Relaxed structures from a DFT study of Mg at the (21-31) twin boundary in hcp Ru

They can include metastable forms and reference structures, such as a clean host or a free molecule. Learned potentials proposed many of the starting structures, and made any amorphous part.

A periodic cell (MgRu167), relaxed in r2SCAN with the first 24 atoms held:
168
Lattice="8.6692 6.1701 0 -6.474 6.1701 0 0 0 24.8674" pbc="T T T"
Ru -2.416 6.273 0.571
Ru 2.632 6.273 0.571
Ru 7.68 6.273 0.571
Ru -1.919 2.56 0.914
Ru 3.129 2.56 0.914
Ru 1.702 8.73 0.914
Ru -0.534 4.715 1.592
Ru 4.514 4.715 1.592
Ru 3.087 10.885 1.592
Ru 0.551 2.303 1.689
Ru -0.875 8.473 1.689
Ru 4.173 8.473 1.689
Ru -2.361 2.955 23.524
Ru 2.687 2.955 23.524
Ru -3.431 5.287 23.465
Ru 1.617 5.287 23.465
Ru 6.665 5.287 23.465
Ru 1.261 9.125 23.524
Ru 0.234 3.251 24.295
Ru -1.192 9.421 24.295
Ru 3.856 9.421 24.295
Ru -5.105 6.892 24.648
Ru -0.057 6.892 24.648
Ru 4.99 6.892 24.648
Ru -3.017 4.414 2.399
Ru 2.031 4.414 2.399
Ru 0.605 10.583 2.4
Ru -4.116 6.794 2.51
Ru 0.932 6.794 2.509
Ru 5.98 6.794 2.51
Ru -0.16 0.364 3.26
Ru -1.586 6.534 3.258
Ru 3.462 6.534 3.259
Ru -1.244 2.76 3.475
Ru 3.805 2.761 3.475
Ru 2.378 8.931 3.475
Ru 1.277 2.466 4.158
Ru -0.149 8.638 4.157
Ru 4.899 8.638 4.157
Ru -4.861 4.872 4.255
Ru 0.185 4.871 4.253
Ru 5.234 4.872 4.257
Ru -2.339 4.583 4.987
Ru 2.709 4.584 4.989
Ru 1.283 10.754 4.991
Ru -3.404 6.981 5.136
Ru 1.644 6.981 5.134
Ru 6.691 6.979 5.135
Ru -0.883 6.69 5.848
Ru 0.545 0.521 5.851
Ru 4.166 6.69 5.855
Ru -0.53 2.942 6.016
Ru -1.957 9.111 6.018
Ru 3.09 9.113 6.016
Ru 2 2.631 6.73
Ru 0.572 8.805 6.726
Ru 5.621 8.802 6.728
Ru 0.916 5.049 6.872
Ru 5.965 5.047 6.878
Ru -4.134 5.051 6.876
Ru -1.609 4.767 7.622
Ru 3.442 4.765 7.621
Ru 2.014 10.938 7.625
Ru -2.665 7.162 7.757
Ru 2.386 7.163 7.75
Ru 7.432 7.159 7.754
Ru -5.197 6.867 8.472
Ru -0.151 6.861 8.464
Ru 4.907 6.866 8.47
Ru 0.189 3.109 8.587
Ru -1.241 9.281 8.597
Ru 3.816 9.288 8.586
Ru -2.308 2.818 9.271
Ru 2.732 2.82 9.287
Ru 1.323 8.992 9.282
Ru -3.441 5.204 9.524
Ru 1.62 5.192 9.497
Ru 6.655 5.202 9.534
Ru -0.919 4.933 10.216
Ru 4.124 4.915 10.256
Ru 3.115 7.303 10.342
Ru 2.696 11.088 10.258
Ru -0.541 1.135 10.355
Ru -1.962 7.3 10.364
Ru 0.624 7.096 10.937
Ru -4.493 7.094 11.018
Ru 5.629 7.08 11.037
Ru 0.917 3.282 11.08
Ru -0.499 9.402 11.085
Ru 4.559 9.412 11.072
Ru 3.371 2.93 11.87
Ru -1.649 2.966 11.861
Ru 1.969 9.1 11.857
Ru -2.931 5.43 12.23
Ru 7.295 5.45 12.213
Ru 2.284 5.477 12.159
Mg -0.473 5.944 12.959
Ru -5.489 6.037 13.003
Ru 4.636 6.059 13.016
Ru 0.622 3.461 13.397
Ru -0.904 9.745 13.361
Ru 4.126 9.734 13.361
Ru -0.897 1.43 14.035
Ru -2.365 7.647 14.048
Ru 2.704 7.592 14.024
Ru -1.947 3.84 14.119
Ru 3.105 3.89 14.119
Ru 1.66 10.019 14.125
Ru 1.596 1.708 14.869
Ru -3.761 5.517 14.931
Ru 0.161 7.935 14.891
Ru 5.213 7.912 14.852
Ru 1.297 5.49 14.977
Ru 6.315 5.527 14.96
Ru -1.267 5.795 15.727
Ru 3.792 5.813 15.707
Ru 2.368 11.963 15.699
Ru -0.181 3.409 15.931
Ru -1.614 9.588 15.932
Ru 3.445 9.572 15.926
Ru -2.699 3.696 16.602
Ru 2.35 3.697 16.604
Ru 0.919 9.847 16.601
Ru -3.044 7.469 16.71
Ru 2.023 7.462 16.713
Ru 7.062 7.462 16.702
Ru 0.914 1.584 17.448
Ru -0.501 7.75 17.438
Ru 4.542 7.756 17.443
Ru -4.492 5.357 17.582
Ru 0.56 5.354 17.586
Ru 5.609 5.36 17.583
Ru -1.967 5.654 18.291
Ru 3.08 5.652 18.303
Ru 1.653 11.817 18.299
Ru -0.888 3.23 18.466
Ru 4.159 3.231 18.468
Ru 2.731 9.401 18.465
Ru -3.421 3.543 19.177
Ru 1.628 3.541 19.177
Ru 0.202 9.713 19.18
Ru -3.762 7.295 19.325
Ru 1.285 7.295 19.328
Ru 6.334 7.295 19.326
Ru 0.184 1.411 20.078
Ru -1.243 7.581 20.077
Ru 3.807 7.581 20.075
Ru -5.235 5.19 20.198
Ru -0.189 5.188 20.202
Ru 4.861 5.189 20.204
Ru -2.704 5.485 20.92
Ru 2.345 5.485 20.92
Ru 7.393 5.485 20.917
Ru -1.617 3.07 21.039
Ru 3.432 3.069 21.04
Ru 2.006 9.238 21.038
Ru 0.881 3.365 21.724
Ru -0.545 9.535 21.723
Ru 4.504 9.538 21.721
Ru -4.457 7.158 21.975
Ru 0.591 7.157 21.975
Ru 5.639 7.158 21.973
Ru -0.5 1.274 22.702
Ru -1.926 7.444 22.702
Ru 3.122 7.444 22.704
Ru -0.888 5.058 22.8
Ru 4.16 5.058 22.801
Ru 2.734 11.228 22.8

A periodic cell (MgRu167), relaxed in r2SCAN with the first 24 atoms held:
168
Lattice="8.6692 6.1701 0 -6.474 6.1701 0 0 0 24.8674" pbc="T T T"
Ru -2.416 6.273 0.571
Ru 2.632 6.273 0.571
Ru 7.68 6.273 0.571
Ru -1.919 2.56 0.914
Ru 3.129 2.56 0.914
Ru 1.702 8.73 0.914
Ru -0.534 4.715 1.592
Ru 4.514 4.715 1.592
Ru 3.087 10.885 1.592
Ru 0.551 2.303 1.689
Ru -0.875 8.473 1.689
Ru 4.173 8.473 1.689
Ru -2.361 2.955 23.524
Ru 2.687 2.955 23.524
Ru -3.431 5.287 23.465
Ru 1.617 5.287 23.465
Ru 6.665 5.287 23.465
Ru 1.261 9.125 23.524
Ru 0.234 3.251 24.295
Ru -1.192 9.421 24.295
Ru 3.856 9.421 24.295
Ru -5.105 6.892 24.648
Ru -0.057 6.892 24.648
Ru 4.99 6.892 24.648
Ru -3.017 4.412 2.401
Ru 2.031 4.412 2.401
Ru 0.605 10.582 2.402
Ru -4.116 6.792 2.511
Ru 0.932 6.793 2.511
Ru 5.98 6.793 2.512
Ru -0.16 0.362 3.26
Ru -1.586 6.531 3.26
Ru 3.461 6.531 3.26
Ru -1.244 2.758 3.476
Ru 3.804 2.757 3.476
Ru 2.377 8.927 3.476
Ru 1.275 2.464 4.158
Ru -0.15 8.634 4.159
Ru 4.898 8.634 4.158
Ru -4.863 4.868 4.257
Ru 0.185 4.868 4.257
Ru 5.233 4.868 4.256
Ru -2.339 4.578 4.992
Ru 2.708 4.58 4.99
Ru 1.282 10.749 4.992
Ru -3.405 6.975 5.136
Ru 1.642 6.976 5.136
Ru 6.69 6.975 5.136
Ru 0.544 0.515 5.858
Ru -0.883 6.685 5.855
Ru 4.164 6.685 5.855
Ru -0.532 2.935 6.019
Ru -1.958 9.106 6.017
Ru 3.089 9.106 6.018
Ru 1.998 2.625 6.73
Ru 0.57 8.795 6.732
Ru 5.62 8.796 6.73
Ru -4.135 5.043 6.879
Ru 0.914 5.044 6.878
Ru 5.962 5.045 6.879
Ru -1.61 4.759 7.626
Ru 3.437 4.76 7.622
Ru 2.015 10.929 7.629
Ru -2.663 7.151 7.756
Ru 2.381 7.154 7.758
Ru 7.433 7.153 7.758
Ru -5.19 6.859 8.475
Ru -0.154 6.858 8.48
Ru 4.901 6.861 8.469
Ru 0.19 3.104 8.59
Ru -1.236 9.275 8.594
Ru 3.809 9.275 8.592
Ru -2.311 2.806 9.279
Ru 2.736 2.805 9.266
Ru 1.31 8.985 9.283
Ru -3.444 5.193 9.524
Ru 1.603 5.196 9.525
Ru 6.656 5.19 9.519
Ru -0.923 4.902 10.248
Ru 4.126 4.92 10.239
Ru 2.692 11.079 10.265
Ru -0.529 1.121 10.353
Ru -1.966 7.299 10.375
Ru 3.077 7.296 10.351
Ru 0.567 7.076 11.021
Ru 5.619 7.056 11.018
Ru 0.931 3.233 11.074
Ru -4.456 7.07 11.057
Ru -0.497 9.417 11.084
Ru 4.548 9.388 11.077
Ru 3.409 3.031 11.816
Ru -1.661 2.9 11.862
Ru 1.958 9.099 11.868
Ru -2.776 5.349 12.153
Ru 2.216 5.496 12.217
Ru 7.298 5.45 12.223
Ru -0.394 5.924 12.997
Ru -5.454 6.076 13.02
Ru 4.598 6.074 13.001
Ru 0.537 3.548 13.356
Ru -0.873 9.805 13.369
Ru 4.142 9.761 13.353
Mg -2.416 7.516 13.829
Ru -0.894 1.446 14.033
Ru 2.742 7.622 14.033
Ru -1.963 3.865 14.126
Ru 3.056 3.883 14.101
Ru 1.672 10.049 14.128
Ru 0.201 7.9 14.836
Ru 5.221 7.924 14.847
Ru 1.553 1.776 14.895
Ru -3.807 5.508 14.985
Ru 1.264 5.541 14.961
Ru 6.32 5.549 14.953
Ru -1.22 5.799 15.692
Ru 3.789 5.806 15.703
Ru 2.351 11.984 15.715
Ru -0.18 3.412 15.932
Ru -1.613 9.584 15.913
Ru 3.451 9.599 15.924
Ru -2.69 3.702 16.607
Ru 2.354 3.696 16.596
Ru 0.925 9.868 16.593
Ru -3.031 7.478 16.747
Ru 2.014 7.472 16.692
Ru 7.06 7.473 16.705
Ru -0.51 7.766 17.421
Ru 4.539 7.759 17.435
Ru 0.913 1.594 17.453
Ru -4.486 5.368 17.583
Ru 0.562 5.363 17.582
Ru 5.601 5.353 17.566
Ru -1.964 5.652 18.305
Ru 3.073 5.667 18.295
Ru 1.65 11.825 18.303
Ru -0.893 3.24 18.469
Ru 4.164 3.239 18.464
Ru 2.728 9.405 18.463
Ru -3.422 3.547 19.175
Ru 1.629 3.55 19.177
Ru 0.199 9.721 19.173
Ru -3.757 7.3 19.314
Ru 1.28 7.307 19.32
Ru 6.329 7.3 19.323
Ru 0.184 1.415 20.076
Ru -1.24 7.585 20.072
Ru 3.803 7.587 20.07
Ru -5.238 5.193 20.206
Ru -0.187 5.195 20.203
Ru 4.86 5.197 20.201
Ru -2.703 5.491 20.918
Ru 2.345 5.49 20.916
Ru 7.39 5.489 20.918
Ru -1.617 3.072 21.039
Ru 3.43 3.071 21.038
Ru 2.005 9.242 21.035
Ru 0.883 3.368 21.72
Ru -0.545 9.54 21.721
Ru 4.502 9.538 21.724
Ru -4.457 7.158 21.975
Ru 0.59 7.16 21.971
Ru 5.638 7.159 21.97
Ru -0.501 1.276 22.703
Ru -1.926 7.444 22.701
Ru 3.122 7.446 22.701
Ru -0.889 5.059 22.8
Ru 4.159 5.06 22.799
Ru 2.734 11.229 22.799

A periodic cell (MgRu167), relaxed in r2SCAN with the first 24 atoms held:
168
Lattice="8.6692 6.1701 0 -6.474 6.1701 0 0 0 24.8674" pbc="T T T"
Ru -2.416 6.273 0.571
Ru 2.632 6.273 0.571
Ru 7.68 6.273 0.571
Ru -1.919 2.56 0.914
Ru 3.129 2.56 0.914
Ru 1.702 8.73 0.914
Ru -0.534 4.715 1.592
Ru 4.514 4.715 1.592
Ru 3.087 10.885 1.592
Ru 0.551 2.303 1.689
Ru -0.875 8.473 1.689
Ru 4.173 8.473 1.689
Ru -2.361 2.955 23.524
Ru 2.687 2.955 23.524
Ru -3.431 5.287 23.465
Ru 1.617 5.287 23.465
Ru 6.665 5.287 23.465
Ru 1.261 9.125 23.524
Ru 0.234 3.251 24.295
Ru -1.192 9.421 24.295
Ru 3.856 9.421 24.295
Ru -5.105 6.892 24.648
Ru -0.057 6.892 24.648
Ru 4.99 6.892 24.648
Ru -3.018 4.41 2.401
Ru 2.03 4.41 2.4
Ru 0.603 10.581 2.4
Ru -4.118 6.791 2.51
Ru 0.93 6.791 2.512
Ru 5.978 6.791 2.51
Ru -0.163 0.359 3.259
Ru -1.59 6.53 3.257
Ru 3.459 6.529 3.257
Ru -1.247 2.755 3.477
Ru 3.799 2.753 3.473
Ru 2.374 8.924 3.476
Ru 1.271 2.461 4.158
Ru -0.154 8.631 4.156
Ru 4.894 8.63 4.157
Ru -4.867 4.863 4.256
Ru 0.178 4.863 4.251
Ru 5.228 4.864 4.253
Ru -2.346 4.575 4.992
Ru 2.701 4.574 4.987
Ru 1.278 10.746 4.988
Ru -3.412 6.97 5.131
Ru 1.636 6.971 5.13
Ru 6.685 6.972 5.135
Ru 0.537 0.509 5.855
Ru -0.889 6.677 5.854
Ru 4.157 6.68 5.851
Ru -0.539 2.932 6.018
Ru -1.966 9.099 6.013
Ru 3.086 9.102 6.014
Ru 1.989 2.619 6.73
Ru 0.567 8.788 6.727
Ru 5.612 8.791 6.732
Ru -4.143 5.036 6.879
Ru 0.909 5.041 6.889
Ru 5.956 5.038 6.874
Ru 3.436 4.749 7.616
Ru -1.62 4.751 7.63
Ru 2.009 10.919 7.627
Ru -2.68 7.145 7.749
Ru 2.376 7.142 7.761
Ru 7.425 7.145 7.756
Ru -5.207 6.847 8.477
Ru 4.9 6.848 8.459
Ru -0.173 6.863 8.459
Ru 0.178 3.091 8.594
Ru -1.245 9.26 8.581
Ru 3.795 9.254 8.6
Ru -2.322 2.799 9.285
Ru 2.723 2.811 9.28
Ru 1.296 8.979 9.273
Ru -3.454 5.178 9.528
Ru 1.577 5.188 9.466
Ru 6.651 5.194 9.515
Ru -0.926 4.886 10.248
Ru 4.127 4.89 10.212
Ru -1.997 7.272 10.32
Ru 3.083 7.306 10.333
Ru 2.679 11.067 10.258
Ru -0.549 1.122 10.365
Ru 5.601 7.046 11.018
Ru -4.482 7.057 11.027
Ru 0.489 7.07 11.05
Ru 0.928 3.226 11.104
Ru -0.506 9.424 11.072
Ru 4.537 9.398 11.091
Ru 3.428 2.898 11.842
Ru -1.688 2.918 11.868
Ru 1.934 9.078 11.874
Ru -2.786 5.462 12.212
Mg 2.225 5.499 12.239
Ru 7.296 5.455 12.208
Ru -5.479 6.069 13.011
Ru -0.423 6.12 12.999
Ru 4.694 6.038 13.067
Ru 4.138 9.784 13.349
Ru 0.503 3.561 13.353
Ru -0.893 9.751 13.357
Ru -0.883 1.467 14.041
Ru -2.295 7.617 14.048
Ru -1.957 3.882 14.126
Ru 3.134 3.869 14.12
Ru 2.755 7.68 14.106
Ru 1.673 10.057 14.129
Ru 1.608 1.764 14.839
Ru 0.186 7.927 14.867
Ru 5.239 7.931 14.854
Ru 1.261 5.537 14.975
Ru 6.337 5.549 14.976
Ru -3.771 5.553 14.954
Ru -1.264 5.814 15.721
Ru 3.787 5.818 15.699
Ru 2.374 11.988 15.709
Ru -0.169 3.426 15.928
Ru -1.588 9.586 15.929
Ru 3.456 9.582 15.92
Ru -2.691 3.712 16.604
Ru 2.362 3.716 16.596
Ru 0.925 9.89 16.598
Ru -3.028 7.482 16.704
Ru 2.025 7.476 16.718
Ru 7.072 7.479 16.708
Ru 0.926 1.601 17.437
Ru -0.5 7.767 17.447
Ru 4.548 7.768 17.44
Ru -4.484 5.375 17.583
Ru 0.569 5.371 17.58
Ru 5.609 5.373 17.582
Ru -1.959 5.664 18.299
Ru 3.089 5.662 18.306
Ru 1.663 11.835 18.301
Ru -0.884 3.243 18.465
Ru 4.165 3.244 18.467
Ru 2.74 9.418 18.465
Ru -3.415 3.555 19.176
Ru 1.634 3.555 19.174
Ru 0.207 9.724 19.177
Ru -3.758 7.307 19.325
Ru 1.289 7.308 19.33
Ru 6.337 7.307 19.327
Ru 0.189 1.42 20.075
Ru -1.238 7.59 20.075
Ru 3.81 7.591 20.075
Ru -5.231 5.198 20.202
Ru -0.184 5.198 20.203
Ru 4.864 5.199 20.204
Ru -2.701 5.493 20.92
Ru 2.348 5.492 20.918
Ru 7.396 5.493 20.918
Ru -1.613 3.076 21.037
Ru 3.434 3.075 21.038
Ru 2.008 9.246 21.038
Ru 0.884 3.371 21.722
Ru -0.543 9.542 21.723
Ru 4.506 9.543 21.721
Ru -4.455 7.162 21.973
Ru 0.593 7.161 21.973
Ru 5.641 7.161 21.972
Ru -0.498 1.277 22.7
Ru -1.924 7.446 22.703
Ru 3.124 7.447 22.703
Ru -0.887 5.06 22.801
Ru 4.161 5.061 22.801
Ru 2.735 11.231 22.801

A periodic cell (MgRu167), relaxed in r2SCAN with the first 24 atoms held:
168
Lattice="8.6692 6.1701 0 -6.474 6.1701 0 0 0 24.8674" pbc="T T T"
Ru -2.416 6.273 0.571
Ru 2.632 6.273 0.571
Ru 7.68 6.273 0.571
Ru -1.919 2.56 0.914
Ru 3.129 2.56 0.914
Ru 1.702 8.73 0.914
Ru -0.534 4.715 1.592
Ru 4.514 4.715 1.592
Ru 3.087 10.885 1.592
Ru 0.551 2.303 1.689
Ru -0.875 8.473 1.689
Ru 4.173 8.473 1.689
Ru -2.361 2.955 23.524
Ru 2.687 2.955 23.524
Ru -3.431 5.287 23.465
Ru 1.617 5.287 23.465
Ru 6.665 5.287 23.465
Ru 1.261 9.125 23.524
Ru 0.234 3.251 24.295
Ru -1.192 9.421 24.295
Ru 3.856 9.421 24.295
Ru -5.105 6.892 24.648
Ru -0.057 6.892 24.648
Ru 4.99 6.892 24.648
Ru -3.014 4.409 2.405
Ru 2.033 4.409 2.403
Ru 0.607 10.578 2.404
Ru -4.113 6.789 2.513
Ru 0.935 6.791 2.512
Ru 5.981 6.79 2.509
Ru -0.159 0.357 3.257
Ru -1.584 6.527 3.256
Ru 3.465 6.528 3.261
Ru -1.241 2.753 3.475
Ru 3.809 2.752 3.479
Ru 2.379 8.922 3.478
Ru 1.282 2.459 4.156
Ru -0.145 8.631 4.16
Ru 4.9 8.626 4.155
Ru -4.858 4.86 4.255
Ru 0.192 4.862 4.258
Ru 5.235 4.861 4.258
Ru -2.329 4.568 5.006
Ru 2.713 4.573 4.996
Ru 1.286 10.74 4.993
Ru -3.398 6.965 5.132
Ru 1.646 6.967 5.138
Ru 6.693 6.965 5.134
Ru 0.547 0.503 5.856
Ru -0.872 6.676 5.861
Ru 4.168 6.673 5.855
Ru -0.523 2.918 6.014
Ru -1.957 9.101 6.024
Ru 3.093 9.096 6.017
Ru 2.016 2.606 6.727
Ru 0.577 8.771 6.745
Ru 5.626 8.784 6.732
Ru -4.128 5.031 6.882
Ru 0.917 5.027 6.887
Ru 5.971 5.032 6.881
Ru -1.596 4.737 7.59
Ru 3.449 4.749 7.628
Ru 2.021 10.914 7.631
Ru -2.648 7.131 7.767
Ru 2.394 7.14 7.763
Ru 7.439 7.135 7.752
Ru -5.192 6.843 8.46
Ru -0.134 6.847 8.469
Ru 4.908 6.859 8.476
Ru 0.234 3.062 8.58
Ru -1.228 9.258 8.601
Ru 3.815 9.265 8.6
Ru -2.32 2.778 9.269
Ru 2.739 2.802 9.278
Ru 1.317 8.966 9.287
Ru -3.473 5.205 9.518
Ru 1.658 5.162 9.532
Ru 6.654 5.18 9.524
Ru 4.126 4.893 10.268
Ru 2.691 11.073 10.265
Ru -0.537 1.118 10.353
Mg -0.925 4.904 10.38
Ru -2.003 7.315 10.351
Ru 3.091 7.287 10.371
Ru -4.466 7.039 11.024
Ru 5.622 7.053 11.021
Ru 0.945 3.159 11.098
Ru 0.594 7.083 11.064
Ru -0.495 9.408 11.1
Ru 4.575 9.412 11.076
Ru -1.674 2.878 11.896
Ru 3.392 2.91 11.875
Ru 1.974 9.111 11.857
Ru 2.254 5.441 12.197
Ru 7.297 5.464 12.211
Ru -2.862 5.494 12.308
Ru -5.493 6.068 13.022
Ru -0.45 6.148 13.012
Ru 4.603 6.074 13.004
Ru 0.466 3.656 13.343
Ru -0.932 9.793 13.358
Ru 4.118 9.79 13.354
Ru -0.9 1.471 14.04
Ru 2.725 7.635 14.025
Ru -1.98 3.882 14.136
Ru 3.058 3.885 14.123
Ru -2.321 7.657 14.062
Ru 1.646 10.052 14.124
Ru 1.582 1.775 14.832
Ru 5.209 7.94 14.845
Ru 1.253 5.57 14.948
Ru 6.309 5.563 14.949
Ru 0.163 7.951 14.856
Ru -3.786 5.564 14.954
Ru -1.27 5.826 15.717
Ru 3.777 5.824 15.698
Ru 2.351 11.994 15.703
Ru -0.181 3.429 15.914
Ru -1.616 9.601 15.919
Ru 3.437 9.596 15.916
Ru -2.706 3.723 16.6
Ru 2.34 3.726 16.598
Ru 0.916 9.894 16.598
Ru -3.045 7.491 16.701
Ru 2.007 7.489 16.698
Ru 7.054 7.487 16.701
Ru 0.909 1.607 17.431
Ru -0.518 7.778 17.438
Ru 4.531 7.777 17.434
Ru -4.501 5.38 17.584
Ru 0.55 5.382 17.58
Ru 5.597 5.383 17.578
Ru -1.974 5.671 18.296
Ru 3.075 5.67 18.296
Ru 1.648 11.84 18.298
Ru -0.896 3.25 18.462
Ru 4.15 3.251 18.462
Ru 2.725 9.421 18.461
Ru -3.427 3.56 19.175
Ru 1.621 3.56 19.172
Ru 0.194 9.732 19.173
Ru -3.77 7.313 19.323
Ru 1.278 7.313 19.321
Ru 6.326 7.313 19.321
Ru 0.178 1.425 20.071
Ru -1.248 7.596 20.073
Ru 3.801 7.596 20.071
Ru -5.24 5.203 20.199
Ru -0.193 5.203 20.199
Ru 4.855 5.204 20.199
Ru -2.708 5.497 20.917
Ru 2.34 5.497 20.916
Ru 7.388 5.497 20.916
Ru -1.62 3.08 21.035
Ru 3.428 3.081 21.035
Ru 2.002 9.25 21.036
Ru 0.879 3.375 21.72
Ru -0.547 9.545 21.72
Ru 4.501 9.545 21.72
Ru -4.46 7.164 21.972
Ru 0.588 7.165 21.971
Ru 5.636 7.164 21.972
Ru -0.501 1.279 22.7
Ru -1.927 7.448 22.699
Ru 3.12 7.449 22.699
Ru -0.889 5.062 22.799
Ru 4.159 5.063 22.798
Ru 2.732 11.233 22.8

A periodic cell (MgRu167), relaxed in r2SCAN with the first 24 atoms held:
168
Lattice="8.6692 6.1701 0 -6.474 6.1701 0 0 0 24.8674" pbc="T T T"
Ru -2.416 6.273 0.571
Ru 2.632 6.273 0.571
Ru 7.68 6.273 0.571
Ru -1.919 2.56 0.914
Ru 3.129 2.56 0.914
Ru 1.702 8.73 0.914
Ru -0.534 4.715 1.592
Ru 4.514 4.715 1.592
Ru 3.087 10.885 1.592
Ru 0.551 2.303 1.689
Ru -0.875 8.473 1.689
Ru 4.173 8.473 1.689
Ru -2.361 2.955 23.524
Ru 2.687 2.955 23.524
Ru -3.431 5.287 23.465
Ru 1.617 5.287 23.465
Ru 6.665 5.287 23.465
Ru 1.261 9.125 23.524
Ru 0.234 3.251 24.295
Ru -1.192 9.421 24.295
Ru 3.856 9.421 24.295
Ru -5.105 6.892 24.648
Ru -0.057 6.892 24.648
Ru 4.99 6.892 24.648
Ru -3.02 4.409 2.398
Ru 2.029 4.409 2.402
Ru 0.601 10.579 2.4
Ru -4.12 6.789 2.51
Ru 0.927 6.789 2.511
Ru 5.975 6.789 2.51
Ru -0.166 0.358 3.259
Ru -1.593 6.528 3.259
Ru 3.455 6.528 3.26
Ru -1.252 2.751 3.474
Ru 3.797 2.752 3.477
Ru 2.37 8.921 3.476
Ru 1.267 2.458 4.157
Ru -0.16 8.629 4.16
Ru 4.888 8.625 4.16
Ru -4.872 4.86 4.251
Ru 0.178 4.861 4.256
Ru 5.224 4.863 4.257
Ru -2.349 4.572 4.987
Ru 2.698 4.572 4.99
Ru 1.272 10.742 4.989
Ru -3.416 6.969 5.134
Ru 1.632 6.968 5.136
Ru 6.677 6.966 5.133
Ru 0.529 0.504 5.849
Ru -0.895 6.676 5.854
Ru 4.152 6.677 5.856
Ru -0.546 2.925 6.02
Ru -1.971 9.096 6.023
Ru 3.073 9.095 6.018
Ru 1.987 2.614 6.742
Ru 0.553 8.787 6.735
Ru 5.603 8.782 6.73
Ru -4.149 5.03 6.873
Ru 0.901 5.032 6.878
Ru 5.945 5.031 6.88
Ru 3.419 4.743 7.635
Ru -1.626 4.75 7.622
Ru 1.99 10.914 7.624
Ru 7.409 7.137 7.75
Ru -2.678 7.144 7.753
Ru 2.355 7.147 7.76
Ru -5.218 6.846 8.459
Ru -0.155 6.841 8.469
Ru 4.879 6.834 8.487
Ru 0.161 3.097 8.578
Ru -1.266 9.257 8.608
Ru 3.792 9.258 8.586
Ru -2.33 2.796 9.272
Ru 2.697 2.797 9.268
Ru 1.294 8.966 9.282
Ru -3.459 5.168 9.503
Ru 1.586 5.17 9.546
Ru 6.636 5.176 9.534
Ru 4.101 4.924 10.227
Ru 2.678 11.079 10.234
Ru -0.576 1.118 10.348
Ru -0.958 4.892 10.258
Ru -1.959 7.263 10.315
Ru 3.051 7.29 10.354
Ru -4.54 6.983 10.984
Ru 5.594 7.046 11.035
Ru 0.541 7.068 11.041
Ru 0.846 3.226 11.078
Ru -0.506 9.395 11.111
Ru 4.535 9.394 11.071
Ru -1.719 2.907 11.884
Mg 3.361 2.874 11.892
Ru 1.985 9.103 11.861
Ru -2.82 5.455 12.212
Ru 7.321 5.482 12.219
Ru 2.229 5.519 12.257
Ru 4.614 6.04 13.018
Ru -5.458 6.08 13.026
Ru -0.446 6.063 13.025
Ru 0.56 3.614 13.329
Ru -0.858 9.776 13.348
Ru 4.133 9.785 13.357
Ru -0.866 1.469 14.037
Ru 2.755 7.635 14.036
Ru -1.94 3.889 14.121
Ru -2.277 7.605 14.118
Ru 1.67 10.059 14.126
Ru 3.116 3.899 14.153
Ru 1.626 1.774 14.838
Ru 5.236 7.936 14.835
Ru 1.281 5.557 14.948
Ru 0.202 7.931 14.85
Ru -3.763 5.558 14.957
Ru 6.341 5.568 14.956
Ru -1.24 5.808 15.721
Ru 3.812 5.817 15.713
Ru 2.382 11.991 15.711
Ru -0.157 3.426 15.913
Ru -1.575 9.587 15.922
Ru 3.461 9.59 15.92
Ru -2.68 3.716 16.594
Ru 2.373 3.73 16.6
Ru 0.94 9.89 16.601
Ru -3.019 7.479 16.707
Ru 2.031 7.484 16.7
Ru 7.079 7.484 16.695
Ru 0.934 1.606 17.435
Ru -0.492 7.773 17.439
Ru 4.555 7.771 17.434
Ru -4.475 5.375 17.584
Ru 0.572 5.376 17.589
Ru 5.621 5.379 17.586
Ru -1.954 5.664 18.305
Ru 3.095 5.668 18.302
Ru 1.669 11.838 18.298
Ru -0.876 3.245 18.462
Ru 4.172 3.245 18.465
Ru 2.746 9.415 18.463
Ru -3.409 3.557 19.175
Ru 1.64 3.556 19.173
Ru 0.213 9.728 19.175
Ru -3.754 7.308 19.326
Ru 1.295 7.309 19.325
Ru 6.343 7.31 19.322
Ru 0.193 1.423 20.073
Ru -1.235 7.591 20.073
Ru 3.814 7.592 20.072
Ru -5.228 5.2 20.201
Ru -0.178 5.198 20.2
Ru 4.869 5.2 20.201
Ru -2.696 5.493 20.919
Ru 2.352 5.494 20.917
Ru 7.399 5.495 20.917
Ru -1.609 3.076 21.037
Ru 3.439 3.076 21.038
Ru 2.012 9.247 21.038
Ru 0.886 3.373 21.723
Ru -0.54 9.543 21.721
Ru 4.508 9.543 21.72
Ru -4.453 7.163 21.973
Ru 0.595 7.162 21.971
Ru 5.643 7.162 21.971
Ru -0.496 1.277 22.701
Ru -1.921 7.447 22.703
Ru 3.126 7.447 22.701
Ru -0.886 5.062 22.802
Ru 4.162 5.061 22.8
Ru 2.736 11.231 22.8
